With ωB97M-V//r²SCAN+rVV10, we obtain for the reaction N-H* + HfCl4 → N-HfCl3* + HCl (first ligand exchange) on β-phase Si3N4(0001) with surface group densities of 6.0 nm⁻² (NH2) and 6.0 nm⁻² (NH) (in-plane supercell area 1.50 nm²) (remark: r2SCAN+rVV10 missed its lab check on barriers; a higher saddle may lie on the way; a lower path may exist) an activation barrier (largest rise from a minimum to a saddle) of 0.83 eV.
With r²SCAN+rVV10, we obtain for the reaction SiH4(g) + H* → SiH3* + H2(g) (exchange with a surface group; the molecule's H atom bonds to the surface group's H atom, and the rest of the molecule stays on the surface) at a surface N atom on hydrogen-covered InN(000-1) (fractional H surface coverage 0.75, slab supercell with 1.30 nm² surface area per side) (remark: not checked against measurements) an activation barrier (from the adsorbed state) of 0.79 eV, a transition-state energy (relative to the separated reactants) of 0.13 eV, a reverse barrier (from the adsorbed products) of 0.65 eV and an overall barrier (largest rise from any state to a later one, desorption included) of 0.79 eV.
Calculations on the etch step (*CH2)(*O)2SiF + HF(g) + NH3(g) → (*O)2SiF2 + *CH3 + NH3(g) (HF breaking the Si-C back bond, with NH3 as the proton's relay; CH2 in place of one of the site's O neighbours) on α-cristobalite SiO2(101) with 4.9 single silanols per nm² (1.63 nm² cell) with HSE06-D3(BJ)//r²SCAN+rVV10 (remark: r2SCAN+rVV10 missed its lab check on barriers) yield an activation barrier (from the adsorbed state) of 2.33 eV, a transition-state energy (relative to the separated reactants) of 0.84 eV and a reverse barrier (from the adsorbed products) of 1.83 eV.
Calculations on the etch step (*Si)SiBr3 + Br(g) → *Si• + SiBr4(g) (Br• breaking the last Si-Si back bond; once the site has reacted with 2 HBr) on (2×1)-reconstructed Si(100) carrying one H on every dimer atom (1.18 nm² slab cell) with HSE06-D3(BJ)//r²SCAN+rVV10 (remark: this method missed its lab check on barriers; a barrierless path may exist; its electronic state is in doubt; semilocal DFT tends to lower or remove radicals' barriers; the path was followed in a higher electronic state) yield an activation barrier (from the adsorbed state) of 0.87 eV and a reverse barrier (from the adsorbed products) of 2.32 eV.
Calculations on the etch step (*C)3CF + F(g) → (*C)2CF2 + *C• (F• breaking the C-C back bond) on diamond(111) with a full monolayer of F on the top C atoms, one each (0.88 nm² slab cell) with r²SCAN+rVV10 (remark: this method missed its lab check on barriers; semilocal DFT tends to lower or remove radicals' barriers) yield an activation barrier (from the adsorbed state) of 5.47 eV and a transition-state energy (relative to the separated reactants) of 5.38 eV.
Calculations on the etch step *RuCl + *Cl → RuCl2(g) (the Ru is an adatom, and takes Cl from the terrace) on RuAl(110) surface carrying 4.0 Cl atoms per nm² on its terrace (1.00 nm² slab cell) with r²SCAN+rVV10 (remark: not checked against measurements; its electronic state is in doubt; r2SCAN+rVV10's magnetism here may be an artefact) yield an activation barrier of 0.74 eV.
Calculations on the reaction Ti-O + NH3 → Ti-NH2 + H-O of one molecule with one Ti-O bond in TiSi2O6 (amorphous) (at the bond with the most stable TS found) with r²SCAN on r²SCAN+rVV10 geometries (remark: barely checked against measurements; a learned potential made the glass; probably about 0.2 eV too low, to judge by coupled cluster on molecules; the search is unsure in glasses with a metal; a higher saddle may lie on the way) yield an activation barrier (from the molecule's lowest state beside the bond) of 1.01 eV.
Calculations on the reaction CH2* → CH* + H* (decomposition of an adsorbed fragment; the group's H moves to a surface Si atom that is two bonds from its site) bridging the two atoms of one dimer (Si and Si) on otherwise clean Si0.5Ge0.5(001)-(2×1) strained to the Si lattice constant (−2.0%) (in-plane supercell area 2.36 nm²) with HSE06-D3(BJ)//r²SCAN+rVV10 (remark: r2SCAN+rVV10 missed its lab check on barriers; one random arrangement of the alloy) yield an activation barrier of 2.30 eV and a reverse barrier of 1.69 eV.
With HSE06-D3(BJ)//r²SCAN+rVV10, we obtain for the reaction SiH3Cl(g) → SiH2Cl* + H* (dissociative adsorption; SiH2Cl goes to the Ge atom and H to the Sn atom) at the two atoms of one dimer (bare Ge and bare Sn) on H/Ge(001)-(2×1), H-covered everywhere but the reaction site (in-plane supercell area 2.56 nm²) (remark: r2SCAN+rVV10 missed its lab check on barriers) an activation barrier (from the adsorbed state) of 0.91 eV, a transition-state energy (relative to the separated reactants) of 0.32 eV, a reverse barrier of 1.84 eV and an overall barrier (largest rise from any state to a later one) of 0.91 eV.
Calculations on the reaction C2H5* → H* + C2H4(g) (β-hydride elimination; the group's β H atom goes to a surface Sb atom that is bonded to its site) at two bonded surface atoms (Al-C2H5 and bare Sb) on otherwise adsorbate-free AlSb(110) surface (in-plane supercell area 1.61 nm²) with r²SCAN+rVV10 (remark: not checked against measurements) yield an activation barrier of 1.79 eV, a reverse barrier (from the adsorbed products) of 0.44 eV and an overall barrier (largest rise from any state to a later one, desorption included) of 2.09 eV.
With RPBE//r²SCAN+rVV10, we obtain for the ligand transfer F* + AlCl(CH3)2 → CH3* + AlFCl(CH3), which hands CH3 to a top Al atom (originally bonded to 5 F) on α-AlF3(01-12) at its fivefold site (1.92 nm² cell) (remark: r2SCAN+rVV10 missed its lab check on barriers; a higher saddle may lie on the way; a lower path may exist; the saddle may be that of another motion) an activation barrier (from the adsorbed state) of 1.10 eV, a transition-state energy (relative to the separated reactants) of 0.11 eV and a reverse barrier (from the adsorbed products) of 0.36 eV.
Calculations on the reaction As-Se + NH3 → As-NH2 + H-Se of one molecule with one As-Se bond in amorphous As2Se3 (at one 2.41 Å bond picked as typical, with the attacked As bonded to 3 Se, and the leaving Se to 2 As at an angle of 94° to the bond) with rev-vdW-DF2 on r²SCAN+rVV10 geometries (remark: barely checked against measurements; a learned potential made the glass; other bonds change too; probably about 0.2 eV too low, to judge by coupled cluster on molecules; includes the molecule's move from another atom, where it may react more easily; a higher saddle may lie on the way) yield an activation barrier (from the molecule's lowest state beside the bond) of 1.79 eV.
With HSE06-D3(BJ)//r²SCAN+rVV10, we obtain for the etch step (*NH)2(*O)SiF + H2O(g) → (*NH)2SiF(OH) + *OH (H2O breaking the Si-O back bond) on amorphous Si2N2O terminated with 1.7 NH2, 3.4 OH and 3.4 NH groups per nm² (reactant geometry at the Si center: r(Si-F) = 1.59 Å, r(Si-O) = 1.64 Å, r(Si-N) = 1.69, 1.71 Å, the 1.64 Å bond dissociates, in-plane cell area 1.18 nm²) (remark: r2SCAN+rVV10 missed its lab check on barriers; a lower path may exist; its edge-sharing tetrahedra may be unusually reactive; one patch of a glass that a learned potential made; one site of one small amorphous model; the surface is metastable, as it has a lower form) an activation barrier (from the adsorbed state) of 2.05 eV, a transition-state energy (relative to the separated reactants) of 1.51 eV and a reverse barrier of 2.01 eV.
With r²SCAN+rVV10, we obtain for the reaction O-H* + O-AlMe(OiPr)* → (O)2Al(OiPr)* + CH4 (later ligand exchange; following O-H* + AlMe2(OiPr) → O-AlMe(OiPr)* + CH4; the grafted Al is bonded to two O and one OH of the surface) on hydroxylated monoclinic HfO2(001), with 7.6 bridging OH per nm² (1.06 nm² cell) (remark: this method missed its lab check on barriers) an activation barrier of 0.95 eV and a reverse barrier (from the adsorbed products) of 1.10 eV.
With HSE06-D3(BJ)//r²SCAN+rVV10, we obtain for the etch step COF2(g) → COF (on 1 S) + F (on 1 Zn) (COF2 breaking its C-F bond) on sphalerite-type ZnS(110), clean surface (1.22 nm² slab cell) (remark: not checked against measurements; a lower path may exist) an activation barrier (from the adsorbed state) of 1.15 eV, a transition-state energy (relative to the separated reactants) of 0.66 eV, a reverse barrier of 0.50 eV and an overall barrier (largest rise from any state to a later one) of 1.15 eV.
With r²SCAN+rVV10, we obtain for the etch step O2(g) → 2 O (each on 1 Ti) (O2 breaking its O-O bond) on clean (100) surface of TiN (1.16 nm² slab cell) (remark: not checked against measurements) an activation barrier (from the adsorbed state) of 0.23 eV, a transition-state energy (relative to the separated reactants) of -2.98 eV and a reverse barrier of 3.18 eV.
With r²SCAN on r²SCAN+rVV10 geometries, we obtain for the reaction Al-N + NH3 → Al-NH2 + H-N of one molecule with one Al-N bond in Al3O3N (amorphous) (at a 1.92 Å scissile bond chosen as representative, where the attacked aluminum has 2 O and 2 N ligands and the leaving nitrogen binds 4 Al, its other bonds at 100°, 101° and 113° to this one) (remark: barely checked against measurements; a learned potential made the glass; other bonds change too; probably about 0.2 eV too low, to judge by coupled cluster on molecules; the search is unsure in glasses with a metal; includes the molecule's move from another atom, where it may react more easily) an activation barrier (from the molecule's lowest state beside the bond) of 1.94 eV.
Calculations on the etch step HBr(g) → Br (on 1 Zr) + H (on 1 O), with the surface's Zr-F and Zr-F formed, and O-Zr and Zr-F parted (HBr splitting its H-Br bond, starting over Zr and O) on fluorinated monoclinic ZrO2(-111), with 18.0 F per nm² (1.33 nm² cell) with HSE06-D3(BJ)//r²SCAN+rVV10 (remark: not checked against measurements; a higher saddle may lie on the way; a lower path may exist; the saddle covers only a later part of the step; the surface is metastable, as it has a lower form) yield an activation barrier (from the adsorbed state) of 1.04 eV, a transition-state energy (relative to the separated reactants) of 0.63 eV and an overall barrier (largest rise from any state to a later one) of 1.04 eV.
With r²SCAN+rVV10, we obtain for the etch step (*Ge)2GeBr2 + HCl(g) → (*Ge)GeBr2Cl + *GeH (HCl breaking the Ge-Ge back bond; once the site has reacted with 1 Br2) on Ge(111) with a full layer of Br, one on each top Ge atom (1.25 nm² slab cell) (remark: this method missed its lab check on barriers; a barrierless path may exist; a higher saddle may lie on the way; an adsorbed atom starts beneath the surface; includes the strain of a crowded layer; other bonds change too; the path was followed in a higher electronic state; the saddle covers only a later part of the step) an activation barrier (from the start of the path) of 1.00 eV and a transition-state energy (relative to the separated reactants) of -0.84 eV.
With rev-vdW-DF2//r²SCAN+rVV10, we obtain for the reaction Sn (adatom) + Si (top layer) → Sn (top layer) + Si (adatom) (an adatom's exchange into the top layer) on clean Si0.75Ge0.25(001)-2×1, strained to the lattice of Si (−1.0%) (2.36 nm² cell) (remark: not checked against measurements; a spin crossing wasn't calculated; its electronic state is in doubt; one random arrangement of the alloy) an activation barrier (largest rise from a minimum to a saddle) of 1.36 eV and a reverse barrier (largest rise from a minimum to a saddle) of 1.11 eV.
With rev-vdW-DF2//r²SCAN+rVV10, we obtain for the etch step *Zn + *OH + HF(g) + HF(g) → *Zn-F + HF(g) + H2O(g) (HF turning OH into H2O, with a second HF as the proton's relay) on hydroxyl-covered wurtzite ZnO(0001) bearing 5.6 μ-OH per nm² (A_cell = 1.08 nm²) (remark: not checked against measurements; a higher saddle may lie on the way; the polar slab has an unscreened field; the saddle covers only a later part of the step) an activation barrier (from the start of the path) of 0.17 eV, a transition-state energy (relative to the separated reactants) of -2.26 eV and an overall barrier (largest rise from any state to a later one, desorption included) of 2.06 eV.
Calculations on the etch step *Zn + *OH + HF(g) + NH3(g) → *Zn-F + H2O(g) + NH3(g) (HF turning OH into H2O, with NH3 as the proton's relay, with its F going to Zn) on amorphous InGaZnO4 with an OH coverage of 6.9 nm⁻² (1.16 nm² slab cell) with rev-vdW-DF2//r²SCAN+rVV10 (remark: not checked against measurements; a higher saddle may lie on the way; one patch of a glass that a learned potential made; the saddle covers only a later part of the step; the surface is metastable, as it has a lower form) yield an activation barrier (from the start of the path) of 0.05 eV and a transition-state energy (relative to the separated reactants) of -1.61 eV.
With rev-vdW-DF2//r²SCAN+rVV10, we obtain for the reaction O-H* + In(acac)3 → O-In(acac)2* + Hacac (first ligand exchange) on hydroxylated (010) surface of β-Ga2O3 with terminal and bridging OH densities of 5.8 and 5.8 nm⁻², respectively (in-plane supercell area 1.37 nm²) (remark: r2SCAN+rVV10 missed its lab check on barriers; crowded by its periodic images; the saddle may be that of another motion) an activation barrier (from the adsorbed state) of 0.55 eV, a transition-state energy (relative to the separated reactants) of -0.94 eV and a reverse barrier (from the adsorbed state) of 0.79 eV.
With rev-vdW-DF2//r²SCAN+rVV10, we obtain for the ligand transfer F* + BBr3 → Br* + BFBr2, which hands Br to a top Al atom (originally bonded to 4 F and 2 O) on amorphous AlOF (1.39 nm² cell) (remark: r2SCAN+rVV10 missed its lab check on barriers; a lower path may exist; one site of one small amorphous model; the saddle may be that of another motion; the starting site has a lower form) an activation barrier (from the adsorbed state) of 0.85 eV, a transition-state energy (relative to the separated reactants) of 0.48 eV and a reverse barrier (from the adsorbed products) of 0.27 eV.
With r²SCAN+rVV10, we obtain for the etch step *InF3 + *O + HF(g) + H2O(g) → *InF3-F + *O-H + H2O(g) (HF splitting its H-F bond over InF3 and O, with H2O as the proton's relay) on fluorinated bixbyite In2O3(111), with 10.1 F per nm² (at a site with one In that starts bonded to O at 2.09, O at 2.17, O at 2.29, F at 2.11, F at 2.16 and F at 2.24 Å, 1.78 nm² cell) (remark: not checked against measurements; a higher saddle may lie on the way; a lower path may exist; a surface atom is also pulled from its site; the surface has many forms, and lower ones may exist) an activation barrier (from the adsorbed state) of 1.30 eV, a transition-state energy (relative to the separated reactants) of -0.67 eV, a reverse barrier (from the adsorbed products) of 0.74 eV and an overall barrier (largest rise from any state to a later one, desorption included) of 1.65 eV.
With RPBE//r²SCAN+rVV10, we obtain for the etch step CH3F(g) → CH3 (on 3 Re) + F (on 3 Re) (CH3F breaking its C-F bond) on bare Re(0001) (1.05 nm² cell) (remark: not checked against measurements) an activation barrier (from the adsorbed state) of 1.20 eV, a transition-state energy (relative to the separated reactants) of 1.38 eV, a reverse barrier of 2.16 eV and an overall barrier (largest rise from any state to a later one) of 1.38 eV.
With r²SCAN+rVV10, we obtain for the reaction H* + H* → H2(g) (recombinative desorption) at two bonded surface atoms (Al-H and As-H) on otherwise adsorbate-free AlAs(110) (A_cell = 1.36 nm²) (remark: this method missed its lab check on barriers; a higher saddle may lie on the way) an activation barrier of 1.15 eV and a reverse barrier (from the adsorbed products) of 1.03 eV.
With rev-vdW-DF2//r²SCAN+rVV10, we obtain for the reaction NH3(g) → NH2* + H* (dissociative adsorption; NH2 goes to the Ga atom and H to the N atom) at two bonded surface atoms (bare Ga and bare N) on clean GaN(10-10) with one Si atom substituted at the nearest same-type surface site not bonded to the reaction site (in-plane supercell area 1.32 nm²) (remark: r2SCAN+rVV10 missed its lab check on barriers; the adsorbed state is at another site) an activation barrier (from the adsorbed state) of 1.15 eV.
With RPBE//r²SCAN+rVV10, we obtain for the ligand transfer F* + SiCl2(CH3)2 → Cl* + SiFCl(CH3)2, which hands Cl to the added Ga atom (originally bonded to 6 F) on (01-12) GaF3 with one additional GaF3 unit (2.01 nm² slab cell) (remark: r2SCAN+rVV10 missed its lab check on barriers; a bond has opened before the start, over an unknown barrier; a higher saddle may lie on the way; the barrier may be largely the molecule's release from another site) an activation barrier (from the adsorbed state) of 1.08 eV, a transition-state energy (relative to the separated reactants) of 1.38 eV and a reverse barrier (from the adsorbed products) of 0.58 eV.
With ωB97M-V//r²SCAN+rVV10, we obtain for the ligand transfer F* + Ga(NMe2)3 → NMe2* + GaF(NMe2)2, which hands NMe2 to a top La atom (originally bonded to 9 F) on LaF3(0001) surface (1.33 nm² slab cell) (remark: r2SCAN+rVV10 missed its lab check on barriers; a higher saddle may lie on the way; a lower path may exist) an activation barrier (from the adsorbed state) of 1.75 eV, a transition-state energy (relative to the separated reactants) of -0.15 eV, a reverse barrier (from the adsorbed products) of 0.11 eV and an overall barrier (largest rise from any state to a later one, desorption included) of 3.06 eV.
With RPBE//r²SCAN+rVV10, we obtain for the reaction H2 → H* + H* (dissociative adsorption) on bare Cu(110) (1.08 nm² cell) (remark: r2SCAN+rVV10 missed its lab check on barriers) an activation barrier (from the adsorbed state) of 0.55 eV, a transition-state energy (relative to the separated reactants) of 0.74 eV, a reverse barrier of 0.82 eV and an overall barrier (largest rise from any state to a later one) of 0.74 eV.
Calculations on the reaction B-O + CH3OH → B-OCH3 + H-O of one molecule with one B-O bond in BPSG (Si28B6P4O75 model, Si:B:P = 14:3:2) (one typical site, d(B–O) = 1.35 Å, ∠B–O–Si = 149°, attacked B coordination 3 O, leaving O coordination 1 B + 1 Si) with r²SCAN+rVV10 (remark: barely checked against measurements; the glass is a bond-switching model; probably about 0.2 eV too low, to judge by coupled cluster on molecules; the attacked bond doesn't fully break) yield an activation barrier (from the molecule's lowest state beside the bond) of 1.25 eV.